| compound | symmetry | case | theory | remark | ⟨ε$_⊥$⟩ [%] |
|---|---|---|---|---|---|
| HfZrC2 | P4/mmm | +1% uniaxial strain along [001] | PBE | - | -0.176 |
| Mg$_2$O$_4$Si | P-3m1 | [0001] axis strained uniaxially by +2% | PBEsol | - | -0.466 |
| HfMnO$_6$Sr$_2$ | P4/mmm | [001] axis strained uniaxially by -2% | PBE | not the ground state | 0.422 |
| CoTe$_2$Zn | R3m | [1-100] axis strained uniaxially by +3% | PBEsol | - | -1.006 |